| crystal | symmetry | system | theory | remark | result |
|---|---|---|---|---|---|
| Rh₂NiGe | Fm3̄m | - | vdW-DF-C09 | - | electronic density of states near the Fermi level (within about 0.2 eV) 1.224 states/eV per atom; average electron speed at the Fermi level 2.008 10⁵ m/s; spin polarization around the Fermi energy -56.87 %; largest local magnetic moment (spin contribution) 0.527 Bohr magnetons |
| BaAu₂Sn₂ | P4/nmm | (100) surface, 7.1 Å thick layer | vdW-DF3-opt2 | doubtful | electronic density of states near the Fermi level (within about 0.2 eV) 0.741 states/eV per atom |